First-principles data

Task: estimate the HSE06 result for Nb on Be's site in wurtzite BeO (P63mc) (with the pure elements as reservoirs) (remark: a hybrid suits this metal reservoir poorly; not checked against measurements).
Answer: formation energy with Fermi level at valence band top (charge -1) 15.77 eV, formation energy with Fermi level at valence band top (charge -2) 24.16 eV, formation energy with Fermi level at valence band top (charge -3) 32.58 eV and formation energy with Fermi level at valence band top (charge -4) 41.64 eV

Task: estimate the DD-r2SCAN result for Sn on Y's site in cubic Y2O3 (Ia-3) (on the Y site with 6 O neighbours at a mean 2.28 Å, net spin 0 μB at charge +1 and 1 μB at charge 0) (remark: one charge is never the lowest (negative U)).
Answer: transition level above valence band (+1/0) 5.38 eV and transition level below conduction band (+1/0) 1.44 eV

Q: What does transition-state theory on HSE06-D3(BJ)//r2SCAN+rVV10 with a ωB97M-V cluster correction give for the etch step (*O)2SiF2 + FNO(g) → (*O)SiF3 + *ONO (FNO breaking the Si-O back bond; once the site has reacted with 1 HF) on a-SiO₂ with 4.1 F atoms/nm² (fourfold-coordinated Si, initially 1.56/1.57 Å from its F neighbors and 1.60/1.60 Å from its O neighbors, 1.60 Å bond dissociates, 1.45 nm² simulation cell) (remark: r2SCAN+rVV10 missed its lab check on barriers; a lower path may exist; one patch of a glass that a learned potential made; one site of one small amorphous model; the surface is metastable, as it has a lower form)?
A: The log10 of the rate of crossing the barrier in s⁻¹ (from the gas at 1 Torr, per free site, 25 °C) is -1.8, the log10 of the rate of crossing the barrier in s⁻¹ (from the gas at 1 Torr, per free site, 250 °C) is -0.7, the log10 of the rate of crossing the barrier in s⁻¹ (from the gas at 1 Torr, per free site, 600 °C) is 0.0, the log10 of the rate constant of crossing the barrier in s⁻¹ (from the adsorbed state, 25 °C) is 4.9, the log10 of the rate constant of crossing the barrier in s⁻¹ (from the adsorbed state, 250 °C) is 7.5 and the log10 of the rate constant of crossing the barrier in s⁻¹ (from the adsorbed state, 600 °C) is 8.9.

Task: estimate the r2SCAN ΔSCF on HSE06 geometries result for an O atom (bonded to 2 Si at 1.61 to 1.62 Å with an angle of 141°; 2.0 Å from the defect's centre; 1.8 Å into the amorphous SiO2 from the interface) at a Si dangling bond (backed by two O and one Si) with added F (charge 0; 1.7 Å into the amorphous SiO2 from the interface) in a stack of SiO2 on Si(110) (remark: atoms' shifts narrowly missed their lab check; one small model of the interface).
Answer: core-level O 1s binding-energy shift (relative to the same atom without the defect) 0.20 eV

Task: estimate the optB88-vdW on rev-vdW-DF2 geometries result for an ordered monolayer of the phosphonic acid C8H19O3P (R-PO(OH)2 → RPO3H* + ½ H2, R = octyl) on adsorbate-free Ni(111) surface (areal density 3.21 nm⁻², 1-molecule supercell) (remark: not checked against measurements; uncertain by about 0.2 μB).
Answer: change in the ferromagnetic slab's spin moment on coating 0.1 μB per molecule

Q: What does r2SCAN molecular dynamics give for the recoil ejection of S from the surface of monoclinic HfO₂(1̄11) with oxygen replaced by sulfur at 0.8 per nm², starting from the clean surface (S recoil perpendicular to and away from the surface, outermost site, 3 S–Hf surface bonds, cell area 1.31 nm², 0 K) (remark: not checked against measurements; from the kinematics of one elastic head-on hit from behind, so not a sputtering threshold)?
A: The minimum He ion energy to give the threshold recoil is 21.5 eV, the minimum Ne ion energy to give the threshold recoil is 8.93 eV, the minimum Ar ion energy to give the threshold recoil is 8.57 eV, the minimum Kr ion energy to give the threshold recoil is 10.6 eV, the minimum Xe ion energy to give the threshold recoil is 13.4 eV and the minimum electron energy to give the threshold recoil is 112 keV.

Q: What does rev-vdW-DF2 give for the band of the symmetric Si-Cl stretch of Cl bonded to Si (mixed with the Si-Si stretch of Si bonded to three Cl and Si; the higher in wavenumber of 2 such; one mode per cell) at the reacting site after the step SiHCl3(g) → SiCl3* + H* (at the two atoms of one dimer (bare Si and bare Si)) on clean Si(001)-(2×1) surface (2.4 nm² surface cell) (remark: the product may have lower forms)?
A: The mean length of the stretching bonds is 2.076 Å.

Q: What does r2SCAN give for the potassium interstitial in rhombohedral YOF (remark: this charge state isn't settled)?
A: The distance from the K atom to its nearest neighbour, F (charge -2) is 2.35 Å and the distance from the K atom to its nearest neighbour, F (charge -3) is 2.35 Å.

Q: What does HSE06 ΔSCF on r2SCAN geometries give for a Ga atom (neighbours O at 1.86, 1.98, 1.98, 1.98 and 2.03 Å; nearest metal In at 2.83 Å) in amorphous In-Ga oxide (In:Ga = 3:1) (defect-free, quenched sample 7) (remark: not checked against measurements; a learned potential made the glass)?
A: The core-level Ga 2p binding-energy shift (relative to its element's mean in the defect-free film) is 0.23 eV.

Task: estimate the ωB97M-V//ωB97X-D3(BJ) result for the gas-phase dissociation IrCp(vtms)(CO) → IrCp(CO) + SiMe3(vinyl) (vtms: vinyltrimethylsilane) (remark: not checked against measurements; a ground state's spin is unsure).
Answer: bond dissociation energy at 0 K 2.70 eV

Task: estimate the HSE06 result for an O vacancy near the interface of Hf₀.₅Zr₀.₅O₂ on SiO₂ on Si(001) (1.1 Å into the amorphous Hf0.5Zr0.5O2 from interface 2, the first interface of SiO2 with Hf0.5Zr0.5O2, at a site bonded to 1 Hf + 2 Zr) (remark: one site in one model; this method missed its lab check).
Answer: isotropic Hf-177 hyperfine coupling of the atom with the most spin (charge state +1) 135.1 MHz

Task: estimate the LC-ωPBE-D3(BJ)/SMD//B3LYP-D4 with no outer waters result for the aqueous conversion of [Ce(C3H2O4)2(OH)(H2O)2]²⁻ (distorted pentagonal bipyramidal, doublet, ligand bound by 4 carboxyl O) to [Ce(C3H2O4)2(OH)(H2O)]²⁻ (octahedral, doublet, ligand bound by 4 carboxyl O) (balanced by liquid water; ligand, in any protonation state: malonate) (remark: not checked against measurements).
Answer: standard Gibbs energy change at 25 °C -7.4 kJ/mol

Task: estimate the binary-encounter-Bethe (BEB) theory on G0W0 levels//ωB97X-D3(BJ) result for gaseous Ru(iPrCp)2 (name: bis(isopropylcyclopentadienyl)ruthenium) (remark: not checked against measurements).
Answer: electron-impact ionization rate coefficient (Maxwellian electrons, kT = 2 eV) 2.8e-15 m³/s, electron-impact ionization rate coefficient (Maxwellian electrons, kT = 3 eV) 1.6e-14 m³/s, electron-impact ionization rate coefficient (Maxwellian electrons, kT = 5 eV) 8.5e-14 m³/s and electron-impact ionization rate coefficient (Maxwellian electrons, kT = 10 eV) 3.8e-13 m³/s

Q: What does HSE06 give for an arsenic substitutional on silicon neighboring a boron substitutional on carbon in 4H-SiC (4H polytype, charge +1, spin 1/2, on the quasi-cubic site of C and the quasi-cubic site of Si, about C1 symmetry, nucleus: Si with 4 C at 1.88 to 1.90 Å, 4.75 Å from the atom with the most spin) (remark: probably depends on the cell's size; rough, as it's sensitive to the k-mesh; the isotropic part lacks core polarization)?
A: The principal ²⁹Si hyperfine value (smallest in size) is 4.46 MHz, the principal ²⁹Si hyperfine value (middle in size) is 14.0 MHz and the principal ²⁹Si hyperfine value (largest in size) is 14.6 MHz.

Task: estimate the r2SCAN result for an O atom (bonded to 1 In and 2 Ga; 2.89 Å from the defect) at an O vacancy (charge +2; the missing O was bonded to 1 In and 2 Ga; nearest metals Ga at 1.8 Å, Ga at 2.3 Å, In at 2.5 Å, In at 3.1 Å and In at 3.4 Å) in amorphous In-Ga oxide (In:Ga = 1:1) (remark: not checked against measurements; a learned potential made the glass; without the cell's charged background, about 0.2 eV higher per unit of positive charge; with the core hole its sign may differ).
Answer: initial-state O 1s binding-energy shift (relative to its element's mean in the defect-free film) 0.28 eV and initial-state O 1s binding-energy shift (relative to the same atom without the defect) -0.17 eV

Q: What does HSE06 give for Ca on Ga's site next to Ca on Ga's site in wurtzite GaN (P63mc) (in its lowest form at each charge) (remark: the pair may not be bound; not checked against measurements)?
A: The transition level above the valence band top at a hydrostatic volume change of -1.5% (-1/-2) is 1.282 eV, the transition level above the valence band top at a hydrostatic volume change of +1.5% (-1/-2) is 1.263 eV, the transition level above the valence band top at -2% biaxial strain in the (001) plane (-1/-2) is 1.223 eV, the transition level above the valence band top at +2% biaxial strain in the (001) plane (-1/-2) is 1.195 eV, the transition level above the valence band top at -1% strain under uniaxial stress along [100] in the most favourable orientation (-1/-2) is 1.229 eV and the transition level above the valence band top at +1% strain under uniaxial stress along [100] in the most favourable orientation (-1/-2) is 1.247 eV.

Task: estimate the r2SCAN result for V_O with 2 added H near the a-ZrO₂/a-SiO₂ interface (a-ZrO₂ side of interface 1, d = 1.2 Å) (remark: one site in one model; the defect moves or rebonds away from this site; a lower structure may be missing; not checked against measurements).
Answer: binding energy (positive if bound) relative to 2 free H atoms (charge +2 before and after) 4.18 eV

Task: estimate the RPBE//r2SCAN+rVV10 result for the reaction N-H* + TiBr4 → N-TiBr3* + HBr (first ligand exchange) on TiN(111) where the next N layer is entirely NH (0.93 nm² supercell) (remark: r2SCAN+rVV10 missed its lab check on barriers; a higher saddle may lie on the way; a lower path may exist; the path ends above the lowest product, and the step's own rise may be far lower).
Answer: overall barrier (largest rise from any state to a later one, desorption included) 1.57 eV

Task: estimate the HSE06 on r2SCAN geometries (VASP) result for Sn substituting for Al at an intrinsic stacking fault (ISF) on (111) in AlN (F4̄3m) (charge state +1) (remark: not checked against measurements; uncertain by about 0.02 eV from the potential step across the fault).
Answer: segregation energy (on the site nearest the fault plane, negative if bound, from the side of the polar fault on which the guest's energy is lower) 0.373 eV and segregation energy (on the lowest site near the fault, negative if bound, from the side of the polar fault on which the guest's energy is lower) 0.113 eV

Q: What does r2SCAN+rVV10 on rescaled r2SCAN geometries give for the V_O–N complex in IrO₂ (P4₂/mnm) (nitrogen with 3 Ir and 1 O in its coordination shell) (remark: not checked against measurements)?
A: The binding energy of interstitial N to the vacancy (positive if they attract, without zero-point energy) is 5.68 eV and the binding energy of interstitial N to the vacancy (positive if they attract, with zero-point energy from r2SCAN) is 5.69 eV.

Task: estimate the r2SCAN+rVV10 result for a (110)-oriented SrZrO₃/BaZrO₃ perovskite superlattice (1/1 cation monolayers per period, no external stress, P42/nmc phase, a ≤ b in pseudocubic notation) (remark: not checked against measurements; functionals disagree on whether it's polar).
Answer: ionic polarization from formal charges 0.0 μC/cm²

Q: What does PBEsol give for polar orthorhombic (Pca21) HfO2 with La on 3.12% of the cation sites, Y on 3.12% of the cation sites and compensating vacancies on 1.56% of the O sites (stress-free, one quasi-random Hf30LaYO63 cell) (remark: not checked against measurements)?
A: The Hill bulk modulus is 206 GPa and the Hill shear modulus is 104 GPa.

Task: estimate the rev-vdW-DF2 result for W(CH₃)₆ on the Si-precovered (14.5 atoms nm⁻²), Si-terminated tetragonal WSi₂(112) surface (supercell area of 1.24 nm²) (remark: this method missed its lab check on clean surfaces; an adsorbed state may be short-lived; the search may have missed a lower arrangement of the layer).
Answer: adsorption energy (negative if bound) -0.69 eV

Task: estimate the r2SCAN result for an ordered alloy formed by replacing 1 out of every 16 Mo atoms with V in Mo (Im3̄m) (neutral Mo₁₅V supercell, space group Pm-3m, uniaxial tension along [100], transverse stresses relaxed).
Answer: distance between the Mo-Mo neighbours that the load stretches most (at 0% tensile strain) 3.156 Å, distance between the Mo-Mo neighbours that the load stretches most (at 1% tensile strain) 3.188 Å, distance between the Mo-Mo neighbours that the load stretches most (at 2.5% tensile strain) 3.235 Å, distance between the Mo-Mo neighbours that the load stretches most (at 5% tensile strain) 3.315 Å, distance between the Mo-Mo neighbours that the load stretches most (at 7.5% tensile strain) 3.396 Å and distance between the Mo-Mo neighbours that the load stretches most (at 10% tensile strain) 3.482 Å